First-principles data

r²SCAN with spin–orbit coupling gives holes in orthorhombic AuBaLaSeTe2 in Cmcm, orthorhombic (remark: The undoped crystal's own electrons and holes change the coefficient by 10 μV/K or more up to 10¹⁸ per cm³ at 900 K, and the second set's often at heavier doping and lower temperature too. Those values hang on the gap, and on giving electrons and holes the same relaxation time. r2SCAN usually makes a gap too narrow. HSE06 gives these bands a gap of 1.31 eV) a S at carrier concentration 1e+18 cm⁻³ and T = 900 K of 595 uV/K, a S at carrier concentration 1e+19 cm⁻³ and T = 900 K of 412 uV/K, a S at carrier concentration 1e+20 cm⁻³ and T = 900 K of 231 uV/K and a S at carrier concentration 1e+21 cm⁻³ and T = 900 K of 100 uV/K.

r2SCAN gives monoclinic zirconium nitride Zr4N3 in C2/m, monoclinic a centroid of the Zr-projected phonon DOS of 195 cm⁻¹ and a centroid of the N-projected phonon DOS of 478 cm⁻¹.

HSE06 with spin–orbit coupling gives trigonal As4SnTe7 in P-3m1, trigonal an intrinsic conductivity normalised by the relaxation time τ at 300 K of 0.16 ×10¹⁸ per Ω m s, an intrinsic conductivity normalised by the relaxation time τ at 600 K of 1.4 ×10¹⁸ per Ω m s and an intrinsic conductivity normalised by the relaxation time τ at 900 K of 3.3 ×10¹⁸ per Ω m s.

r2SCAN gives monoclinic Mg2MoO7Se in P21, monoclinic (for T = 600 K) a κph of 1.3 W/m·K, a lattice thermal conductivity κl in the absence of isotopic disorder of 1.3 W/m·K, a phonon thermal conductivity κph in grains of size 100 nm of 1.2 W/m·K, a thermal diffusivity α (lattice only) of 0.48 mm²/s, a heat capacity at constant volume (Cv) of 2.72 MJ/(m³ K) and a heat-capacity-weighted mean anharmonic linewidth relative to frequency (%) of 7.4.